monoclinic PbCdSn<sub>2</sub>Te<sub>4</sub> [#10] (-1.6% uniaxial strain along [001]) was studied in HSE06, where its E(ε) − E(0) equals 1.227 meV/atom and its tension-positive uniaxial stress equals -0.761 GPa. tetragonal Pt<sub>2</sub>CdCu [#123] was studied in MACE-MPA-0 (machine-learned potential), where its lowest optical-branch frequency at the BZ center (negative for an imaginary mode) equals 75.49 cm^-1. Within PBEsol+DMFT, orthorhombic Hf<sub>2</sub>TiCoV<sub>4</sub>Ge<sub>4</sub> [#38] (at 15 GPa) is found to have a calculated band gap of 0.0 eV. tetragonal Y<sub>2</sub>ZrN<sub>3</sub> [#139] was studied in r²SCAN (remark: without LO-TO splitting), where its highest Γ-point phonon frequency equals 553 cm^-1. Hf2Mo [Cmcm] was studied in HSEsol+SOC, where its calculated band gap equals 0.0 eV. Within r²SCAN, trigonal ZrMn<sub>2</sub>O<sub>6</sub> [#162] (at 2.5 GPa) (remark: not the ground state) is found to have a lowest optical-branch frequency at the BZ center (negative for an imaginary mode) of 202.2 cm^-1. wurtzite-stannite Cu<sub>2</sub>ZnSiS<sub>4</sub> (at 2.5 GPa) was studied in r2SCAN+D3(BJ)-ATM, where its calculated lowest direct band-gap energy E<sub>dir</sub> equals 1.922 eV. Experiment gives Cu2ZnSiS4 (wurtz-stannite, Pmn21) at ambient pressure a smallest direct gap of 3.32 eV (300 K). Within PBEsol, hexagonal Na<sub>3</sub>AgTe [#176] is found to have a volume per atom of 29 Å3/atom.